Computed values

the gas-phase dissociative ionization e⁻ + HfCl(OMe)3 → HfCl(OMe)2 + OCH3⁺ (rearranged) + 2 e⁻ was studied in ωB97M-V//ωB97X-D3(BJ) (remark: not checked against measurements), where its minimum energy thermochemically required for the reaction at 0 K equals 12.32 eV.